| crystal | system | method | result |
|---|---|---|---|
| c-boron arsenide | Si interstitial defect (Siᵢ), charge +2 | r2SCAN | diagonal element of the isotropic on-site force-constant matrix of Si 12.7 eV/Å² |
| aluminum arsenide (AlAs) | Si-on-Al substitution (SiAl), charge +1 | HSE06 | diagonal element of the isotropic on-site force-constant matrix of Si 12.8 eV/Å² |
| baddeleyite-type hafnia | Si-on-Hf substitution (SiHf), charge -2 | HSE06 | on-site force constant of Si along the softest direction 13.6 eV/Å²; on-site force constant of Si along the intermediate principal axis 17.6 eV/Å²; Si self-force constant along the stiffest principal axis 20.5 eV/Å² |
| gallium nitride (GaN) | Si-on-N substitution (SiN), charge -1 | r2SCAN | on-site force constant of Si along the softest direction 23.2 eV/Å²; on-site force constant of Si along the intermediate principal axis 23.2 eV/Å²; Si self-force constant along the stiffest principal axis 23.8 eV/Å² |